Formula	Space group	System	Functional	Remark	Result
wurtzite GaN with Zn on 8.33% of the cation sites and Si on 8.33% of the cation sites	-	(0001) film at +2% biaxial strain, one quasi-random Ga40Zn4Si4N48 cell, lowest unconstrained path found for polarization reversal in 48 formula units	r2SCAN+rVV10	-	volume per cation site (at the transition state) 23.32 Å³; c/a ratio (at the transition state) 1.605; computed band gap (at the transition state) 1.8 eV
WBr5(ads) → WBr4(ads) + Br(ads) on WSi2(112) (tetragonal, Si termination, H precoverage 7.2 nm⁻²)	-	1.24 nm² cell	optB88-vdW//rev-vdW-DF2	the same calculation in rev-vdW-DF2 missed its lab check on clean surfaces' barriers; the layer rearranges into a higher form than its reference, and a lower one may exist; any barrier to entering the layer is left out	energy of the transition state relative to the gas-phase reactant -1.75 eV
amorphous InGaZnO4 with 6.9 OH/nm²	-	band of the bend of OH bonded to Ga and In (the higher in wavenumber of 2 such; one mode per cell) at the reacting site after the step O-MoO2Cl* + H2O → O-MoO2(OH)* + HCl (earlier: MoO2Cl2 binds at O-H and loses Cl as HCl), 1.2 nm² cell	rev-vdW-DF2	such values missed their lab check in r2SCAN+rVV10; one small patch, and a learned potential made the glass; the product may have lower forms	harmonic wavenumber 1054 cm-1
Ni adatom on Ni/Si-terminated δ-Ni2Si(101)	-	ideal cut, lowest-energy termination	PBEsol	the same calculation in r2SCAN missed its lab check on pure metals' adatoms; uses lower magnetic states in which it wasn't relaxed	migration barrier (along [010]) 0.69 eV; activation energy of diffusion, formation plus migration (along [010], stoichiometric crystal at 300 °C) 1.33 eV; migration barrier counted from the lowest metastable state on its path (along [010]) 0.28 eV
otherwise H-covered cubic SiC(001)-2×1 (3C polytype)	-	reaction NH3(g) → NH2* + H* (dissociative adsorption) at the two atoms of one dimer (bare Si and bare Si), 1.52 nm² cell	transition-state theory on rev-vdW-DF2//r2SCAN+rVV10	r2SCAN+rVV10 missed its lab check on barriers	log10 of the rate of crossing the barrier in s⁻¹ (from the gas at 1 Torr, per free site, 1600 °C) 4.7; log10 of the rate constant of crossing the barrier in s⁻¹ (from the adsorbed state, 1100 °C) 10.3; log10 of the rate constant of crossing the barrier in s⁻¹ (from the adsorbed state, 1350 °C) 10.7; log10 of the rate constant of crossing the barrier in s⁻¹ (from the adsorbed state, 1600 °C) 11.0
gas-phase dissociative ionization e⁻ + CoCp(PMe3) → Co(PMe3) + Cp⁺ + 2 e⁻	-	-	PBE0-D3(BJ)//ωB97X-D3(BJ)	not checked against measurements; a ground state's spin is unsure	thermochemical threshold energy at 0 K 12.15 eV
β-Ga2O3	No. 12	(V(Ga) + Ca(Ga)) complex, on the Ga site with 4 O neighbours at a mean 1.84 Å and the Ga site with 6 O neighbours at a mean 2.00 Å, net spin 1 μB at charge +1 and 2 μB at charge 0	HSE06	the same atoms are lower as another defect; the spin is unsure; may be a broken-symmetry spin state; the host also self-traps holes; such energies were too low in their lab check	vertical photoionization energy (hole release from charge +1) 2.37 eV
aqueous cleavage of the Si-Si bond of SiF3-SiH2PH2 (a cluster model of phosphorus-doped silicon) by F⁻	-	3 further explicit waters, etchant at 1 mol/L, associative path	B3LYP-D4/C-PCM	this method missed its lab check	Gibbs energy rise at 25 °C (between the two points that set ωB97M-V's barrier) 87.7 kJ/mol
monoclinic HfO2	P21/c	Se on O's site, charge +1, spin 1/2, on the O site with 3 Hf at a mean 2.08 Å, about C1 symmetry, nucleus: Hf with 6 O at 2.04 to 2.27 Å and 1 Se at 2.52 Å, 2.52 Å from the atom with the most spin	PBEsol on HSE06 geometries	this charge is never the stable one	net spin on the atom (in its Voronoi cell) 0.031 electrons
a free-standing (100) film of 6 cation layers cut from polar orthorhombic (Pca21) ZrO2	-	polar axis c, 1×2 cell, bare, doped with 2 Sm for Zr and 1 O vacancy per 51 Å² cell, dopants in the second cation layer	one-shot HSE06 on r2SCAN+rVV10 orbitals and geometries	the same calculation in r2SCAN+rVV10 missed its lab check; the doped film is only metastable with the dopants in the middle; includes a rearrangement of a face with the dopants in the middle	segregation energy from the film's middle (negative if favorable) -0.129 eV per Sm
monoclinic ZrO2(-111) hydroxylated to 4.5 bridged OH groups/nm²	-	C atom (bonded to H and 2 C; one of 5 alike) of intact adsorbed PhSH, coverage 0.75 per nm²	r2SCAN ΔSCF on r2SCAN+rVV10 geometries	not checked against measurements; at best metastable, as a reacted form is lower	core-level C 1s binding-energy shift (relative to C bonded to H and 2 C in gaseous PhSH, a mean over 5 such atoms) -0.60 eV; initial-state part of the C 1s shift (relative to C bonded to H and 2 C in gaseous PhSH, a mean over 5 such atoms) 0.50 eV; final-state (screening) part of the C 1s shift (relative to C bonded to H and 2 C in gaseous PhSH, a mean over 5 such atoms) -1.10 eV
reaction TiCpCl3* → Ti(cyclo[CCHCHCHCH])Cl3* + H* on Al-terminated Al3Ti(110) precovered with 8.6 Cl per nm²	-	1.4 nm² cell	rev-vdW-DF2	the surface itself rearranges; the layer rearranges into a higher form than its reference, and a lower one may exist; may include a further rebuilding of the surface; the layer is metastable	C-H distance in the transition state (breaking bond) 1.49 Å; magnitude of the transition state's imaginary frequency (rigid slab) 1246 cm-1; net Bader charge on the adsorbate in the transition state -0.90 e; zero-point correction to the forward barrier -0.18 eV